Simulation summary

- SrAmHfTiO6 (#216): r²SCAN+U avg. Bader vol. (Sr) 16.3 Å3, avg. Bader vol. (Am) 19.7 Å3, avg. Bader vol. (Hf) 9.4 Å3, avg. Bader vol. (Ti) 6.7 Å3, avg. Bader vol. (O) 12.9 Å3
- La6Si2Sb (#71): r2SCAN avg. Bader vol. (La) 29.4 Å3, avg. Bader vol. (Si) 28.6 Å3, avg. Bader vol. (Sb) 43.7 Å3
- CoNi2Rh (#40): r2SCAN avg. Bader vol. (Co) 10.3 Å3, avg. Bader vol. (Ni) 10.6 Å3, avg. Bader vol. (Rh) 14.7 Å3
- Ca2Ir2Ge2B (#12): r2SCAN avg. Bader vol. (Ca) 13.6 Å3, avg. Bader vol. (Ir) 25.5 Å3, avg. Bader vol. (Ge) 20.7 Å3, avg. Bader vol. (B) 10.6 Å3